Computed values

According to ωB97X-D3(BJ), gas-phase ligand exchange between WH2(CH3)4 and SiH4 to form WH3(CH3)3 and SiH3CH3 has a new W–H bond length in the first product of 1.67 Å, a Mayer bond order of the first product's new tungsten–hydrogen bond of 0.93, a Hirshfeld charge of W in the first product of 0.49 e, a length of the newly formed Si–C bond in the second product of 1.87 Å, a Mayer's bond order for the new silicon-carbon bond in the second-listed product of 1.10 and a q(Si) (Hirshfeld, second product) of 0.31 e.